Computed values

When Al(CH3)Cp adsorbed on Al-terminated RuAl(100) is calculated with optB88-vdW//rev-vdW-DF2 (remark: the same calculation in rev-vdW-DF2 missed its lab check), the formation energy (reference species: Al(s), CH$_{4}$(g), H$_{2}$(g)) is 5.30 eV.
When low-density a-InGaZnO$_{4}$ (4.75 g/cm³) with interstitial O (at a site where it rests at charge 0 as a peroxide ion, with O bonded to Ga at 1.86 Å, and O bonded to Zn at 1.97 Å, In at 2.14 Å, Fermi level at the conduction band minimum, against ½O2) is calculated with DFT (r2SCAN) (remark: a learned potential made the glass; not checked against measurements, and a related check on crystals missed; one site in one model), the formation energy in charge state 0 is 0.76 eV and the formation energy in charge state -2 is -0.90 eV.
When CN adsorbed on Si-terminated ZrSi2(021) (axes c < a < b) is calculated with r2SCAN+rVV10//rev-vdW-DF2 (remark: the same calculation in rev-vdW-DF2 missed its lab check), the formation energy relative to CH$_{4}$(g), NH$_{3}$(g) and H$_{2}$(g) is 2.13 eV.
When substitutional F on the O site in amorphous In-Ga-O (In:Ga = 1:2) (O site originally coordinated by three Ga at 1.86, 1.87 and 2.06 Å, Fermi level at the CBM, relative to ½F$_{2}$ and ½O$_{2}$) is calculated with hybrid DFT (HSE06) (remark: a learned potential made the glass; not checked against measurements; one site in one model), the formation energy in charge state +1 is -0.71 eV.
We ran RPBE//rev-vdW-DF2 on RhH(PF$_{3}$)$_{3}$/Rh(111) (remark: the same calculation in rev-vdW-DF2 missed its lab check) and found that its E$_{f}$ (vs. Rh(s), HF(g), PH$_{3}$(g), H$_{2}$(g)) is -4.96 eV.
We ran r2SCAN+rVV10//rev-vdW-DF2 on CH2CH adsorbed on Co/Si-terminated CoSi(100) (remark: the same calculation in rev-vdW-DF2 missed its lab check; the slab's lower magnetic state isn't used) and found that its formation energy referenced to gas-phase CH$_{4}$ and H$_{2}$ is 1.52 eV.
When the CH$_{3}$O adsorbate on a Si/Ti-terminated (131) slab of C54-type TiSi$_{2}$ (bulk axes a < b < c) is calculated with RPBE//rev-vdW-DF2 (remark: the same calculation in rev-vdW-DF2 missed its lab check), the formation energy relative to CH$_{4}$(g), H$_{2}$O(g) and H$_{2}$(g) is -0.09 eV.
We ran rev-vdW-DF2 on CH$_{3}$CH(CH$_{2}$)NC(CH$_{3}$)NC(CH$_{2}$)CH$_{3}$/Cu(111) (remark: this method missed its lab check) and found that its formation energy relative to CH$_{4}$(g), NH$_{3}$(g) and H$_{2}$(g) is 7.82 eV.
When CNH2 adsorbed on Al-terminated Al3Ta(110) is calculated with r2SCAN+rVV10//rev-vdW-DF2 (remark: the same calculation in rev-vdW-DF2 missed its lab check), the formation energy relative to CH$_{4}$(g), NH$_{3}$(g) and H$_{2}$(g) is 2.29 eV.
We ran optB88-vdW//rev-vdW-DF2 on SiI/NiSi(111) with mixed Ni/Si termination (remark: the same calculation in rev-vdW-DF2 missed its lab check) and found that its formation energy relative to SiH$_{4}$(g), HI(g) and H$_{2}$(g) is -1.89 eV.
We ran r2SCAN+rVV10//rev-vdW-DF2 on Mo(CH3C(CH2)(CH3)N) adsorbed on Mo/Si-terminated tetragonal MoSi2(110) (remark: the same calculation in rev-vdW-DF2 missed its lab check) and found that its E$_{f}$ (vs. Mo(s), CH$_{4}$(g), NH$_{3}$(g), H$_{2}$(g)) is 4.20 eV.
When an O vacancy near the interface of amorphous HfO2 on monolayer WS2 (4.2 Å into the amorphous HfO2 from interface 1, at a site bonded to 3 Hf, Fermi level at the VBM of monolayer WS2, against O2 molecules) is calculated with HISS (remark: one site in one model; a lower structure may be missing; not checked against measurements), the defect formation energy in charge state +2 is 1.48 eV.
When MoCl/Mo(110) is calculated with rev-vdW-DF2 (remark: this method missed its lab check), the formation energy (reference species: Mo(s), HCl(g), H$_{2}$(g)) is -0.73 eV.
We ran RPBE//rev-vdW-DF2 on TiCp adsorbed on Al-terminated Al3Ti(110) (remark: the same calculation in rev-vdW-DF2 missed its lab check) and found that its formation energy (reference species: Ti(s), CH$_{4}$(g), H$_{2}$(g)) is 4.99 eV.
We ran rev-vdW-DF2 on adsorbed cyclo[C(CH$_{3}$)(SiCl)CHCHCHCH] on the Si-terminated PtSi(011) surface (axes b < a < c) (remark: this method missed its lab check; the surface itself rearranges) and found that its ΔE$_{form}$ (ref. CH$_{4}$(g), SiH$_{4}$(g), HCl(g), H$_{2}$(g)) is 3.82 eV.
We ran rev-vdW-DF2 on SiH2 adsorbed on Ru(10-15) (remark: this method missed its lab check; some starts fell apart, so it may be short-lived) and found that its formation energy referenced to gas-phase SiH$_{4}$ and H$_{2}$ is -2.24 eV.